* monoclinic zirconium(IV) oxide [P21/c, #14], fluorine–hydrogen complex (F(i)–H(i)), charge +1, spin 1/2, about C1 symmetry, nucleus: Zr with 7 O at 2.05 to 2.28 Å, 4.29 Å from the atom with the most spin: r²SCAN on HSE06 geometries (remark: the isotropic part lacks core polarization; in a test radical the isotropic part was over 25% off the all-electron value) Zr-91 spin-dipolar hyperfine constant A_dip (A∥ = A_iso + 2A_dip) -3.13 MHz